First-principles data

At the hybrid DFT (HSE06) level, CoPtFe₆ [P6̄m2] (remark: not the ground state) shows a computed band-gap energy of 0.00 eV. At the evGW0@PBEsol level, Cu2CdSiSe4 [Pmn21] shows a computed band-gap energy of 1.15 eV. According to HSE06+D3, Te2PtS6 [C2/m] (-0.75% uniaxial strain along [010]) has a computed band-gap energy of 1.40 eV. According to rSCAN, Sr4Hf3O10 [I4/mmm] (at 10 GPa) has a computed band-gap energy of 4.36 eV.